DFT results

DFT (r2SCAN) predicts that Sr2Pd6PTe [Pmmn] has a states at the Fermi level per eV per atom of its element (Sr 4d) of 0.24, a states at the Fermi level per eV per atom of its element (Pd 4d) of 0.22, a states at the Fermi level per eV per atom of its element (P 3p) of 0.32, a states at the Fermi level per eV per atom of its element (Te 5s) of 0.023 and a states at the Fermi level per eV per atom of its element (Te 5p) of 0.35.
DFT (r2SCAN) predicts that Au2Ag3La2 [No. 12] has a width of hyperbolic range of 0.00 eV and a mean interband ε2 from 800 to 2500 nm of 33.
DFT (r2SCAN) gives Ga3RuSc3 [No. 12] a states at the Fermi level per eV per atom of its element (Sc 3d) of 0.78, a states at the Fermi level per eV per atom of its element (Ru 4d) of 0.54, a states at the Fermi level per eV per atom of its element (Ga 4s) of 0.022 and a states at the Fermi level per eV per atom of its element (Ga 4p) of 0.31.
DFT (r2SCAN) gives PtZr2Hf [No. 123] a permittivity at 633 nm (ε1) of -9.9 and a permittivity at 633 nm (ε2) of 28.
DFT (r2SCAN) gives PdCaSr [No. 14] a quadrupole coupling size (Ca) of 2.50 MHz, a highest NQR line (Ca) of 0.527 MHz, a field gradient Vzz (Pd) of 6.76 ×10²¹ V/m², a field gradient's asymmetry (Pd) of 0.63, a quadrupole coupling size (Pd) of 108 MHz and a highest NQR line (Pd) of 30.4 MHz.
r²SCAN+U gives KLiNp2Br8 [P-1] an other spins edge below the valence band top of 1.31 eV and an other spins edge above the conduction band bottom of 0.73 eV.
DFT (r2SCAN) predicts that Pa2PbO7 [No. 166] has a volume of 13.3 Å³/atom.
r²SCAN+rVV10 gives Ba4SbSe2 [I41/amd] a nearest neighbours (Ba–Se) of 3.21 Å and a nearest neighbours (Ba–Sb) of 3.43 Å.
r²SCAN+rVV10 gives Sn2CaBa2Sb4 [No. 12] a band centre from the Fermi level (filled shells, Sb 5s) of -9.50 eV, an electrons per atom (filled shells, Sb 5p) of 4.0 and a band centre from the Fermi level (filled shells, Sb 5p) of -2.78 eV.
DFT (r2SCAN) gives Cu2AgSiS4 [No. 121] a magnetisation of 0.056 T and a spin polarisation at Fermi level of -29 %.
DFT (r2SCAN) gives PdNi3Fe4 [No. 51] a site moments (Pd) of 0.30 μB.
r²SCAN+rVV10 predicts that La6GeAs3S2 [C2/m] has an absorption of a small sphere in water (400 to 700 nm) of 12 μm²/μm³ and an absorption of a small sphere in water (700 to 1350 nm) of 8.7 μm²/μm³.
r²SCAN + SOC gives ordered Sr0.8Ca0.2S [No. 139] a valence spin splitting of 0.00 meV, a valence spin splitting coefficient α of 0.00 eV Å, a conduction spin splitting of 0.00 meV and a conduction spin splitting coefficient α of 0.00 eV Å.
r²SCAN+rVV10 gives ThCs2Te3 [No. 12] an electron mass (at 4° from the normal to the bc plane) of 1.0 m_e, an electron mass (along b) of 1.2 m_e and an electron mass (at 4° from c) of 1.5 m_e.
DFT (r2SCAN) gives Ga2InAu [No. 11] a mean Bader basin volume (Au) of 23.9 Å³, a mean Bader basin volume (In) of 20.5 Å³ and a mean Bader basin volume (Ga) of 17.6 Å³.
DFT (r2SCAN) gives Fe4MoNb [No. 216] a nearest neighbours (Fe–Fe) of 2.41 Å, a nearest neighbours (Mo–Fe) of 2.83 Å and a nearest neighbours (Nb–Fe) of 2.84 Å.
r²SCAN+rVV10 gives TiF4 [P21/c] a mean Bader basin volume (Ti) of 6.7 Å³ and a mean Bader basin volume (F) of 13.7 Å³.
DFT (r2SCAN) predicts that ordered Ba0.3Ca0.7 [No. 12] has a shear modulus of 7.5 GPa, a Young's modulus of 19.0 GPa, a Poisson ratio of 0.27, a density of 2.34 g/cm³, a hydrostatic bulk modulus of 13.5 GPa and a universal anisotropy index of 4.4.
DFT (r2SCAN) predicts that Zn3Na2Cl8 [No. 166] has a nearest neighbours (Zn–Cl) of 2.46 Å and a nearest neighbours (Na–Cl) of 2.78 Å.
r²SCAN+rVV10 shifted to the HSE06 gap gives Cs3NpSe4 [Cmmm] a refractive index at long wavelengths of 2.44, an electronic permittivity of 5.95, a refractive index at 589 nm of 2.40, a birefringence at long wavelengths of 0.390, a birefringence at 589 nm of 0.265 and an onset of direct absorption at 1 per μm of 1.09 eV.
r²SCAN+rVV10 gives CsRb2YBr6 [P21/c] a quadrupole coupling size (Rb) of 8.77 MHz, a highest NQR line (Rb) of 4.58 MHz, a field gradient Vzz (Y) of 1.34 ×10²¹ V/m² and a field gradient's asymmetry (Y) of 0.73.
DFT (r2SCAN) gives AuCu4Mg [No. 216] a permittivity at 633 nm (ε1) of -14 and a permittivity at 633 nm (ε2) of 11.
DFT (r2SCAN) predicts that AlBa3HO4 [No. 62] has an electron density of states mass of 2.0 m_e, an effective density of conduction states at 300 K of 7.2e+19 per cm³, a distance to the next conduction band of 0.09 eV, a hole mass of 3.8 m_e, a hole density of states mass of 5.1 m_e and an effective density of valence states at 300 K of 2.9e+20 per cm³.
DFT (r2SCAN) gives Ag2SiSe3 [No. 14] a shear modulus of 13.8 GPa, a Young's modulus of 36.7 GPa, a Poisson ratio of 0.33, a density of 5.46 g/cm³, a hydrostatic bulk modulus of 35.7 GPa and a universal anisotropy index of 0.15.